[HSE06] CoNi (C2/m) (remark: doubtful: it includes the strain energy of another functional's geometry): energy relative to the P4/nmm structure = -27.33 meV/atom
[TPSS] tetragonal FeAlGe (I4mm) (remark: doubtful: it includes the strain energy of another functional's geometry): energy relative to the P4/nmm structure = 39.73 meV/atom